Computed values

r²SCAN run on disilver sulfide (P2₁2₁2₁) finished: density = 7.50 g/cm³, energy above competing phases = 21 meV/atom, cohesive energy = 3.00 eV/atom, states at Fermi level = 0.02 per eV per atom; vs experiment: Ag2S (P21/c): cohesive energy 3.03 eV per atom (heats of formation); Ag2S (acanthite, III, monoclinic, P21/c): density 7.248 g/cm³ (298 K, X-ray density)